| crystal | symmetry | functional | energy above the ground-state hull [meV atom⁻¹] | theoretical density [g cm⁻³] | formation energy with SOC [eV per atom] |
|---|---|---|---|---|---|
| FrAuBr₄ | No. 14 | r2SCAN+rVV10 | 0.0 | 5.61 | -0.858 |